At the optB86b-vdW on r2SCAN geometries level, a vanadium-on-nickel substitution in NiSi$_{2}$ (Fm-3m) shows a local magnetic moment on V of 0.45 μ_B.